First-principles data

crystal; system; theory; spin population summed over all C atoms [electrons]; spin population summed over all Pt atoms [electrons]; spin population summed over all Si atoms [electrons]
4H-silicon carbide; platinum substitutional on silicon, 4H crystal, hexagonal (h) silicon lattice site, Q = -1, electron spin 3/2, roughly C3v defect geometry; r2SCAN on HSE06 geometries; 1.58; 1.01; 0.41